DFT results

rev-vdW-DF2 run on β-Si3N4(0001) with 6.0 NH2 and 6.0 NH per nm², band of the twist of NH2 bonded to Hf and Si (mixed with the wag of NH2 bonded to Hf and Si; 2 modes per cell) at the reacting site before the step N-HfCl3* + NH3 → N-HfCl2(NH2)* + HCl (earlier: HfCl4 binds at N-H and loses Cl as HCl), 1.5 nm² cell (remark: not checked against measurements) finished: per-cell infrared absorption intensity for light polarized normal to the surface = 12 km/mol
ωB97X-D3(BJ) run on gaseous SnF4(PMe3), name: tetrafluoro(trimethylphosphine)tin finished: distance from the Sn centre to the nearest ligand F atom = 1.898 Å, longest Sn(center)–F(ligand) distance = 1.936 Å, tin–phosphorus distance = 2.533 Å, narrowest F–Sn–F angle = 96 degrees, ∠(F–Sn–F)_max = 119 degrees, smallest angle between Sn–F and Sn–P bonds at the same Sn atom = 84 degrees
HSE06 on r2SCAN+rVV10 geometries run on polar orthorhombic (Pca21) HfO2 with Ce on 6.25% of the cation sites, (111) film at +2% biaxial strain, one quasi-random Hf30Ce2O64 cell, lowest unconstrained path found for polarization reversal in 32 formula units (remark: not checked against measurements; the saddle is unconfirmed) finished: polarization reversal barrier = 38.2 meV per formula unit
r2SCAN with semicore states run on low-density non-crystalline InGaZnO₄ (mass density 5.53 g/cm³), Ga atom (bonded to 4 O at 1.81 to 1.86 Å) (the 3rd highest in coupling of 3 such), defect-free, melt-quenched sample 1 (remark: such values missed their lab check; a learned potential made the glass) finished: ⁷¹Ga quadrupole coupling constant (C_Q) = 11.1 MHz
HSE06-D3(BJ)//r2SCAN+rVV10 with a ωB97M-V cluster correction run on Si(111) with one H bonded to every outermost Si atom, etch step (*Si)GeBr3 → *SiBr + GeBr2(g) (GeBr2 leaving), surface unit cell of 1.15 nm² (remark: r2SCAN+rVV10 missed its lab check on barriers) finished: activation energy = 1.18 eV, reverse reaction barrier with the products still adsorbed = 0.88 eV
r2SCAN on r2SCAN+rVV10 geometries run on free-standing (112) slab of tetragonal (P42/nmc) Hf₀.₅Zr₀.₅O₂ with 8 cation layers, indices defined for lattice constants 3.6, 3.6, 5.2 Å, hafnium and zirconium occupying alternate planes, double-sided adsorption with 1 HF per side in a 37 Å² cell (remark: not checked against measurements; it may have no barrier to the lower form; rough, as the bare film leaves this phase; only metastable) finished: average adsorption energy E_ads per HF molecule, referenced to the clean slab (negative if favourable) = -2.472 eV
ωB97X-D3(BJ) run on gaseous GeMe3(SiCl3)⁻, doublet, anion of: trimethyl(trichlorosilyl)germane finished: Ge–C distance (center to ligand) = 1.964 Å, germanium–silicon distance = 2.369 Å, narrowest C–Ge–C angle = 107 degrees, ∠(C–Ge–C)_max = 108 degrees, smallest angle between Ge–C and Ge–Si bonds at the same Ge atom = 110 degrees, largest carbon–germanium–silicon bond angle = 112 degrees
HSE06-D3(BJ)//r2SCAN+rVV10 run on 4H-SiC (112̄0) surface with all dangling bonds capped by H, reaction SiH3(g) + H* → SiH4(g) (abstraction by a radical) at a surface Si atom, surface cell area 1.07 nm² (remark: r2SCAN+rVV10 missed its lab check on barriers; a barrierless path may exist) finished: forward reaction barrier from the adsorbed state = 0.20 eV, transition state energy with respect to the isolated reactants = -0.10 eV, reverse activation barrier measured from the adsorbed final state = 0.20 eV, maximum uphill energy along the full pathway through desorption, from any state to any later one = 0.26 eV
r2SCAN ΔSCF run on amorphous In-Ga-Zn-O (In:Ga:Zn = 4:2:3), O atom (neighbours Ga at 1.93 Å (which has 4 O), Zn at 1.94 Å (3 O), Zn at 2.00 Å (4 O), Zn at 2.16 Å (4 O); 2.61 Å from the defect) at an O vacancy (charge +2; the missing O was bonded to 2 In and 2 Zn; nearest metals Zn at 2.3 Å, In at 2.5 Å, Zn at 2.6 Å, In at 3.1 Å and In at 3.3 Å) (remark: not checked against measurements; a learned potential made the glass; without the cell's charged background, about 0.2 eV higher per unit of positive charge) finished: O 1s chemical shift in binding energy, referenced to the average of all O sites in the defect-free film = 0.62 eV
transition-state theory on rev-vdW-DF2//r2SCAN+rVV10 (no better than guessing on published processes) run on pristine W(110) compared with an amorphous Si₃N₄ surface carrying 4.3 NH₂ and 4.3 NH groups per nm², initial uptake of WCl5 after the inhibitor (dimethylamino)trimethylsilane (100 Pa; a full layer wherever it stays), at 10 Pa precursor (remark: this method missed its lab check on sticking probabilities; first steps on ideal surfaces, not a film's selectivity; one patch of a glass that a learned potential made; the slab has a lower form; this approach missed its lab check on selectivity; uptake on W(110) may be too high) finished: log10 of the uptake rate ratio of W(110) to Si₃N₄ at 250 °C = 0.0, log10 of the uptake rate ratio of W(110) to Si₃N₄ at 400 °C = 0.0, log10 of the uptake rate ratio of W(110) to Si₃N₄ at 550 °C = 0.0
ωB97M-V//ωB97X-D3(BJ) run on gas-phase dissociative ionization e⁻ + Si(iPr)F3 → SiF3 + iPr⁺ + 2 e⁻ (remark: not checked against measurements) finished: thermodynamic threshold (T = 0 K) = 11.31 eV
ωB97M-V/C-PCM//B3LYP-D4 run on breaking of the Si-N bond by HF₂⁻(aq) in SiN_x modeled as the cluster Si(NH₂)(OH)₂-N(SiH₃)₂, explicit solvation by 3 further H2O, 1 mol dm⁻³ etchant, by an associative mechanism (remark: this method missed its lab check) finished: G_rel of the 4th TS (Si–N bond-breaking step, 25 °C, separated reactants as reference) = 42.8 kJ mol⁻¹, Gibbs energy ΔG of the post-reactive complex relative to the reactants at infinite separation (25 °C) = -39.7 kJ mol⁻¹